{"compound": "Sn(NMe2)4 adsorbed on GaN(0001), with NH2 on three in four of the top Ga atoms and NH3 on the rest", "system": "coverage 0.95 per nm², intact", "method": "RPBE-D3//r2SCAN+rVV10", "remark": "not checked against measurements; the slab has an unscreened polarization field", "adsorption energy E_ads (negative = exothermic) [eV]": -0.67}
{"compound": "bare Pd(111)", "system": "reaction ZnEt2 → ZnEt* + Et* (dissociative adsorption), 1.05 nm² cell", "method": "r2SCAN+rVV10", "remark": "r2SCAN+rVV10's magnetism here may be an artefact", "zero-point vibrational energy (ZPVE) correction to the reaction energy of the product relative to the separated reactants [eV]": 0.00}
{"compound": "ferroelectric orthorhombic HfO2", "system": "Ti_Hf-Zr_Hf, charge -1, spin 1/2, about C1 symmetry, nucleus: O with 2 Hf at 2.01 to 2.10 Å and 1 Ti at 2.11 Å, 2.11 Å from the atom with the most spin", "method": "hybrid DFT (HSE06)", "remark": "the electron may be partly the host's own", "isotropic hyperfine parameter a for ¹⁷O [MHz]": 3.09, "anisotropic ¹⁷O hyperfine coupling constant b (A∥ = a + 2b) [MHz]": -1.44, "¹⁷O C_Q [MHz]": 1.80, "asymmetry of the EFG tensor": 0.65, "Voronoi spin population of the atom [electrons]": 0.011, "site-projected net spin of p character (PAW sphere) [electrons]": -0.002}
{"compound": "O vacancy with added H near the amorphous La2O3/amorphous SiO2 interface", "system": "z = 2.4 Å into amorphous La2O3, with z = 0 at interface 1", "method": "hybrid DFT (HSE06)", "remark": "one site in one model; the passivant doesn't stay bonded at the defect; an unsure charge correction; its depth differs with its charge; this method missed its lab check", "ε(+3/+1) − E_VBM, a-La2O3 [eV]": 2.84}
{"compound": "4H-SiC", "system": "N_C-O_C, hexagonal and quasi-cubic C sites, net spin 1 μB at charge 0 and 0 μB at charge -1, metastable configuration at charge -1", "method": "HISS", "remark": "one charge is never the lowest (negative U); such values missed their lab check", "Franck–Condon relaxation energy in charge state 0 after a vertical transition from charge state -1 [eV]": 0.98, "Huang–Rhys factor in charge state 0, starting from the geometry of charge state -1": 25, "effective vibrational energy ħΩ of the charge 0 state along the 0/-1 configuration coordinate [meV]": 37, "Franck–Condon relaxation energy in charge state -1 after a vertical transition from charge state 0 [eV]": 0.56, "Huang–Rhys factor in charge state -1, starting from the geometry of charge state 0": 15, "effective vibrational energy ħΩ of the charge -1 state along the 0/-1 configuration coordinate [meV]": 33}
{"compound": "C-type Sc2O3", "system": "Si_O defect", "method": "r2SCAN with HSE06 band edges", "remark": "a charge may not be stable; the host's gap may be too narrow", "(0/-) charge transition level above the VBM [eV]": 4.64, "(0/-) charge transition level below the CBM [eV]": 1.05, "(-/2-) charge transition level above the VBM [eV]": 4.85, "(-/2-) charge transition level below the CBM [eV]": 0.84}
{"compound": "Pt diffusion along the Cu(111)/β-Si3N4(0001) coincidence interface", "system": "lattices matched 9:1 by surface cells, in-plane rotation 0°, Si3N4 lattice strained to fit by -0.3% and -0.3%", "method": "RPBE", "remark": "the same calculation in r2SCAN missed its lab check; an idealized interface", "migration barrier of the Pt_Cu–V_Cu complex in the [-101] direction [eV]": 1.24, "migration barrier of the Pt_Cu–V_Cu complex in the [1-21] direction [eV]": 1.24}
{"compound": "Si(100)-(2×1) with two H atoms per dimer, one at each end", "system": "surface Si atom (bonded to 3 Si, and to Zr of the adsorbate; 0.2 Å above the adsorbate-free surface's top heavy atom) beside the adsorbed product of the step Si-H* + ZrCp(NMe2)3 → Si-Zr(C5H5)(NMe2)2* + HNMe2, at a coverage of 0.85/nm²", "method": "r2SCAN on r2SCAN+rVV10 geometries", "remark": "the product may have lower forms", "Bader charge on Si in the ground state [e]": -0.15, "Bader atomic charge q(Si) in the core-hole final state, hole charge counted [e]": -1.30}
{"compound": "alpha-Al2O3", "system": "Re_Al defect, charge +1, spin 3/2, about C3 symmetry, nucleus: Al with 6 O at 1.85 to 1.97 Å, 3.3 Å from the atom with the most spin, mean of 3 alike", "method": "r2SCAN on HSE06 geometries", "²⁷Al C_Q [MHz]": 1.69, "Voronoi spin population of the atom [electrons]": 0.005}
{"compound": "SiH4* → SiH3* + H* on Si-precovered Co/Si-terminated CoSi(100) (13.7 Si/nm²)", "system": "supercell area of 1.17 nm²", "method": "RPBE//rev-vdW-DF2", "remark": "it binds differently on the clean surface; the clean surface's value is doubtful", "ΔE_a,app (covered − clean), with gas-phase reference states [eV]": 1.43}
{"compound": "single W adatom on the Ta(110) surface whose outermost layer is one-quarter Cr", "method": "transition-state theory on r2SCAN+rVV10 with PBEsol's prefactor", "remark": "not checked against measurements; the added element's arrangement is assumed", "rate constant k_hop(25 °C) per path, easiest direction [s⁻¹]": 5e-17, "rate constant k_hop(100 °C) per path, easiest direction [s⁻¹]": 2.8e-11, "rate constant k_hop(250 °C) per path, easiest direction [s⁻¹]": 0.00010, "rate constant k_hop(400 °C) per path, easiest direction [s⁻¹]": 0.44}
{"compound": "the aqueous cleavage of the Ga-N bond of GaCl2(H2O)-NHGa(OH)2(H2O) (a cluster model of GaN) by F⁻", "system": "3 further explicit waters, etchant at 1 mol/L, a path on which the metal first binds the new group", "method": "ωB97M-V/SMD//B3LYP-D4", "remark": "this method missed its lab check; the metal has fewer neighbors than in many solids, so may react far more easily than its film; the metal may hold too few waters; ωB97M-V's barriers on metals are below measured ones; forms with a further bridge, which can be much lower, were left out", "in vacuo electronic energy contribution to the free energy of activation at 25 °C [kJ/mol]": 31.3, "solvation part of ΔG_act (continuum model, T = 25 °C) [kJ/mol]": 27.5, "ZPE contribution to ΔG‡ at 25 °C [kJ/mol]": -5.8, "thermal enthalpy term in the activation free energy at 25 °C [kJ/mol]": -2.0, "entropic contribution (−TΔS‡) to the Gibbs free energy of activation at 25 °C [kJ/mol]": 3.6}
{"compound": "cubic Nb", "space_group": "Im-3m", "system": "Bi_Nb defect", "method": "optB86b-vdW on r2SCAN geometries", "remark": "not checked against measurements", "solution energy of Bi relative to bulk Bi [eV]": 0.05}
{"compound": "gas-phase reaction Hf(N(CH3)2)4 + Si(NH2)4 → Hf(N(CH3)2)3(NH2) + Si(NH2)3(N(CH3)2)", "system": "second reactant: a molecular model of an amino group; surface modeled: silicon nitride", "method": "ωB97M-V//ωB97X-D3(BJ)", "remark": "not checked against measurements", "ΔH_r(T = 298 K) [kJ/mol]": 5.4, "reaction free energy ΔG at 100 °C and 1 bar [kJ/mol]": -5.7, "reaction free energy ΔG at 200 °C and 1 bar [kJ/mol]": -9.1, "reaction free energy ΔG at 300 °C and 1 bar [kJ/mol]": -12.6, "reaction free energy ΔG at 400 °C and 1 bar [kJ/mol]": -16.2}
{"compound": "manganese substituting for aluminum at the coincidence interface of Al3Sc(111) with Si-terminated zinc-blende (3C) SiC(111)", "system": "one solute per 1.16 nm² of interface, lattice-matched at 4:13 surface cells with a 13.9° twist, mismatch strain of 4.1% and 4.1% taken up by SiC", "method": "RPBE", "remark": "not checked against measurements; an idealized interface, with no sites tried inside the SiC", "minimum segregation energy over all sites, relative to a substitutional site in bulk Al3Sc (negative if bound) [eV]": -0.22}
{"compound": "GaAlSb2", "space_group": "P-4m2", "system": "P on Ga's site, an ordered alloy", "method": "hybrid DFT (HSE06)", "zero-phonon line energy E_ZPL for capture of a hole by the defect with charge 0 [eV]": 0.60, "E_rel (h⁺ capture at q = 0) [eV]": 0.10, "average phonon energy for hole capture in charge state 0 [meV]": 26, "lower-bound Huang-Rhys factor for capture of a hole by the defect with charge 0": 3.8, "classical energy barrier for hole capture by multiphonon emission at charge 0 [eV]": 0.67, "peak emission energy E_em for hole capture at charge 0 (if radiative) [eV]": 0.51}
{"compound": "HF2⁻-induced splitting of GeH2(SiH3)-SiH3 (SiGe model cluster) at its Ge–Si bond under aqueous conditions", "system": "no further explicit waters, etchant at 1 mol/L, direct path with no adduct", "method": "ωB97M-V/SMD//B3LYP-D4", "remark": "this method missed its lab check; with so few waters the separated reactants lie too high, so the etchant seems too reactive", "ΔG of the reactant complex vs. separated reactants (25 °C) [kJ/mol]": 24.2, "Gibbs energy of the transition state relative to the separated reactants (2 Ge-F bonds form, Ge-Si breaks and H transfer, 25 °C) [kJ/mol]": 139.0, "Gibbs free energy of the product complex relative to the separated reactants at 25 °C [kJ/mol]": 14.8}
{"compound": "non-crystalline InGaZnO4", "system": "Zn atom (bonded to 4 O; 3.56 Å from the defect) at interstitial H (charge -1; as H on metal; nearest metals Ga at 1.7 Å, Zn at 1.7 Å, Zn at 2.7 Å, Ga at 3.3 Å and Ga at 3.3 Å)", "method": "DFT (r2SCAN)", "remark": "such values missed their lab check; a learned potential made the glass; usually not the lowest form at this charge; includes a lasting rearrangement of the glass", "C_Q (e²qQ/h) of ⁶⁷Zn [MHz]": -23.8, "asymmetry η_Q of the quadrupole coupling tensor": 0.28}
{"compound": "amorphous In-Ga-Zn oxide (In:Ga:Zn = 1:1:2)", "system": "O atom (bonded to 1 In, 1 Ga and 2 Zn at 1.84 to 2.21 Å), defect-free, quenched sample 8", "method": "HSE06 on r2SCAN geometries", "remark": "such values missed their lab check; a learned potential made the glass", "C_Q (e²qQ/h) of ¹⁷O [MHz]": 4.00}
{"compound": "perovskite superlattice with SrTiO3 and SrHfO3 layered parallel to the (001) plane", "system": "1:3 layering, zero stress, Pc, pc axes labelled a ≤ b, monodomain at 0 K, strain held fixed", "method": "DFT (LDA)", "remark": "not checked against measurements; the cell is polar, so this may be a frozen ferroelectric's response; omits the quantum motion that keeps real SrTiO3 non-polar", "mean static dielectric constant ε_0": 33.7, "out-of-plane ε_s": 37.8, "static dielectric constant ε_0 in the a direction": 31.7, "static permittivity ε_b": 31.7, "c-axis static dielectric constant": 37.8}
{"compound": "V2N", "space_group": "P-31m", "system": "Sn on N's site, the lowest of the inequivalent sites", "method": "PBEsol on r2SCAN geometries", "remark": "not checked against measurements", "dissolution energy of Sn with bulk Sn and N2 as reference states [eV]": 9.37}
{"compound": "glassy ZrO2", "system": "reaction Zr-O + H2S → Zr-SH + H-O of one molecule with one Zr-O bond, lowest among the bonds of this kind examined", "method": "r2SCAN+rVV10", "remark": "this method missed its lab check on reaction energies; a learned potential made the glass; the search is unsure in glasses with a metal", "Δ_rE relative to the infinitely separated molecule and glass, negative if exoergic [eV]": 0.24}
{"compound": "decomposition of adsorbed IrCl to Ir and Cl adatoms on Ir(111) precovered with 3.9 × 10¹⁴ N atoms/cm²", "system": "supercell area of 1.03 nm²", "method": "rev-vdW-DF2", "remark": "this method puts whole depositions too far uphill", "reaction energy relative to isolated adsorbed species, without coadsorbate interactions [eV]": 1.01}
{"compound": "polar orthorhombic (Pca21) ZrO2 with Ba on 3.12% of the cation sites and Ta on 6.25% of the cation sites", "system": "stress-free boundary conditions, one quasirandom Zr29Ta2BaO64 simulation cell, whole-cell polarization switching that swaps polar and spacer layers", "method": "DFT (LDA)", "remark": "the same calculation in r2SCAN+rVV10 missed its lab check; real films switch at far lower fields", "intrinsic E_c from the steepest slope of the path (forward) [MV/cm]": 9.9, "ideal coercive field from the steepest point of the switching energy profile, backward [MV/cm]": 10.1}